Q: What does DFT (r2SCAN) give for KNaTeO3·3H2O (space group #159)?
A: The √⟨u_c²⟩ of Te at 298 K is 0.104 Å, the √⟨u_⊥c²⟩ of Te at 298 K is 0.110 Å, the √⟨u_c²⟩ of O at 298 K is 0.144 Å and the √⟨u_⊥c²⟩ of O at 298 K is 0.138 Å.

Q: What does r²SCAN with HSE06 band edges give for a Ni-for-Mg substitution (Ni_Mg) in Mg3V2O8 (space group #166) (in the growth that favours it most)?
A: The formation energy at the VBM for charge state +1 is -1.30 eV and the formation energy at the VBM for charge state 0 is 0.08 eV.

Q: What does r²SCAN+rVV10 give for recoil-free γ-ray resonance absorption by gold-197 in La4AuO4I3 (space group #38)?
A: The quadrupole splitting (QS) at the Au site is -0.71 mm/s, the EFG tensor eigenvalue V_zz for Au is -6.61 ×10²¹ V/m² and the η_Q(Au) is 0.26.

Task: estimate the DFT (r2SCAN) result for PdAuGa (space group #189).
Answer: Au NQCC (absolute value) 133 MHz and highest-frequency Au NQR line 69.1 MHz

Task: estimate the DFT (r2SCAN) result for HfZr2Ir (space group #121).
Answer: Ir NQCC (absolute value) 481 MHz and highest-frequency Ir NQR line 261 MHz

Task: estimate the HSE06 + spin-orbit coupling result for conduction-band electrons in Sn5TeSe4 (space group #12).
Answer: thermoelectric power at 900 K and a carrier density of 1e+21 cm⁻³ -87 μV/K

Q: What does r²SCAN+rVV10 give for MnS in bilayer form?
A: The perpendicular interlayer spring constant per unit area (k_⊥) is 44.1 GPa/nm, the interlayer shear force constant per unit area is 38.6 GPa/nm and the vertical distance between the layers' facing surface atoms is 2.276 Å.

Task: estimate the DFT (r2SCAN) result for MgAu2Bi (space group #123).
Answer: EFG tensor eigenvalue V_zz for Au -13.6 ×10²¹ V/m² and η_Q(Au) 0.00

Task: estimate the DFT (r2SCAN) result for Ca3Ir2Ge3 (space group Cmcm).
Answer: EFG tensor eigenvalue V_zz for Ir 14.9 ×10²¹ V/m², η_Q(Ir) 0.32, Ir NQCC (absolute value) 294 MHz and highest-frequency Ir NQR line 149 MHz

Task: estimate the DFT (r2SCAN) result for La2NiSi (space group #160).
Answer: N_5d(E_F) of La in states/(eV·La atom) 0.36, N_4f(E_F) of La in states/(eV·La atom) 0.036, N_3d(E_F) of Ni in states/(eV·Ni atom) 0.17 and N_3p(E_F) of Si in states/(eV·Si atom) 0.20

Task: estimate the r²SCAN+rVV10 shifted to the HSE06 gap result for C10H14N3NaO5S (space group #2).
Answer: Abbe number (ν_d) 10

Q: What does DFT (r2SCAN) give for a defect pair of a Mg-for-Al substitution and H in an interstitial position (Mg_Al–H_i) in rhombohedral LaAlO3 (remark: a level of Mg_Al–H_i may be missing)?
A: The metastable (1-/2-) thermodynamic transition level above the valence band edge is 2.67 eV.